Calculated properties

rock-salt TiN (Fm-3m), (001) surface, 8.4 Å film | PBE (remark: doubtful: it includes the strain energy of another functional's geometry) | surface energy γ 1.25 J m-2
ordered Zn0.5Cd0.5Sc2O4 (No. 160) | PBE (remark: doubtful) | hole conductivity effective mass (directional harmonic mean) 2.138 m₀
ordered GeSb2Se0.5Te3.5 (No. 1), Bi on the Sb site (site 3 of 4), site fraction 1/8 | rVV10 | substitution energy E_sub -0.22 eV
TiNbN2 (I41/amd), (001) surface, 4.3 Å film | PBEsol | work function Φ 3.01 eV
Pb2SnS2Se (No. 156) | PBE | calculated max. energy gap near E_F 0.261 eV | calculated ε(lowest unoccupied) − ε(highest occupied) 0.261 eV
WGeSi(110) slab (No. 107), t_film = 11.6 Å | PBE | electronic density of states near the Fermi level (within about 0.2 eV) 0.628 states/eV per atom
ordered TlGaSeTe0.5S0.5 (No. 42) | PBEsol | highest Gamma-point phonon wavenumber of the calculated cell 322.1 cm^-1
MnP-type NiSi (Pnma), (100) surface, 12.7 Å film | PBEsol | total density of states (TDOS) at E_F 0.431 states/eV per atom
HfZrS4 (P21/m), (010) surface, 5.6 Å film | GLLB-SC | calculated smallest direct gap 1.722 eV
ordered W0.5Mo0.5S2 (No. 187), neutral S interstitial, -3% biaxial (0001) strain, 24-atom supercell, elemental reference states | PET-OMat-S+D3(BJ) (machine-learned potential) | formation energy E_f 2.73 eV
SnWS3Se (P3m1), Br substituting for Se, 1 in 4 | LDA (remark: doubtful) | total spin moment per cell 0.115 μ_B | largest on-site spin moment 0.031 μ_B
rutile-type ZnF2(110) slab, t_film = 13.3 Å | WC | ionization potential (IP) 8.43 eV